DFT results

amorphous SiO2 of low density, one Cl2 molecule, at one cell's bottleneck, in a ring of 9 Si and 9 O atoms, centred 2.3 Å from the nearest atom of the undisturbed glass, closest contact Cl to O 2.68 Å; r²SCAN+rVV10 (remark: the glass is a bond-switching model); hop length 3.6 angstrom; largest net host-atom displacement for the hop across the barrier 1.0 angstrom; activation energy for that single hop out of the shallower well (coarser computational settings) 0.11 eV; energy barrier for that single jump from its lower-energy side at coarser settings 1.28 eV